triclinic Ge4SeS3 [P-1], Pt_Ge center, an ordered alloy, on the 2i site with 2 S + 1 Se neighbours at a mean 2.48 Å by HSE06 hybrid DFT → shortest Pt–S bond length, q = +1 2.37 Å, off-center distance of the Pt dopant, charge state +1 0.85 Å, shortest Pt–S bond length, q = 0 2.31 Å, off-center distance of the Pt dopant, charge state 0 1.49 Å, shortest Pt–S bond length, q = -2 2.33 Å, off-center distance of the Pt dopant, charge state -2 1.00 Å
sphalerite (ZnS), Pt_Zn center by HSE06 hybrid DFT → shortest Pt–S bond length, q = -2 2.24 Å, off-center distance of the Pt dopant, charge state -2 1.11 Å